With r2SCAN, we obtain for Sc6SbO12 [R-3] a number of electrons in occupied 2p states per O atom of 5.0 and a centre of gravity of the occupied O 2p states with respect to the Fermi energy of -1.92 eV.

With r2SCAN, we obtain for VCrPt6 [P4/mmm] a DOS(E_F) (with SOC) of 1.04 per eV per atom and an atomisation energy per atom including spin-orbit effects of 5.31 eV atom⁻¹.

Calculations on KFeRhCl6 [P312] with HSE06 yield a theoretical minimum direct band gap of 2.61 eV.

With r2SCAN, we obtain for La5InSn3 [P6_3/mcm] a distance between the nearest lanthanum and indium atoms of 3.28 Å, a distance between the nearest lanthanum and tin atoms of 3.31 Å and a distance between nearest lanthanum atoms of 3.45 Å.

Calculations on beta-TaON with r2SCAN yield a band-gap shift per unit pressure of -2.4 meV/GPa, a theoretical change in band gap per unit volumetric strain of 0.69 eV, a theoretical direct band gap deformation potential ∂E_g,dir/∂ln V of 1.14 eV and a bulk modulus of 291 GPa.

Calculations on Cs3LiP2O7 [C222_1] with r²SCAN shifted to the HSE06 gap yield a refractive index for 589 nm light polarised parallel to the a-axis of 1.62, a n (E ∥ b, λ = 589 nm) of 1.63 and a real part of the refractive index for E ∥ c at 589 nm of 1.62.

Calculations on thallium purple bronze TlMo6O17 with HSE06 yield a theoretical band-gap energy of 0.00 eV. Experiment gives it a band gap of 0 eV (metallic, no gap).

Calculations on Sc3RuGa3Ge2 [P-62m] with r2SCAN yield a bulk modulus of 109 GPa.

Calculations on Ca2IrZn3 [P6_3/mmc] with r2SCAN yield a formation enthalpy of -0.44 eV atom⁻¹.

With r2SCAN, we obtain for Mg2PdH4 [C2/c] a formation energy relative to the convex hull of 28 meV atom⁻¹, a cohesive energy (E_coh) of 2.70 eV atom⁻¹ and a calculated density of 3.46 g/cm3.

With r²SCAN+rVV10, we obtain for KTlI2 [R-3m] a formation enthalpy of -1.19 eV atom⁻¹.

Calculations on Y2RhIrSi2 [Pmc2_1] with r2SCAN yield an average partial charge on yttrium by Bader partitioning of 1.69 e, an average partial charge on rhodium by Bader partitioning of -1.26 e, an average partial charge on iridium by Bader partitioning of -1.82 e and an average partial charge on silicon by Bader partitioning of -0.15 e.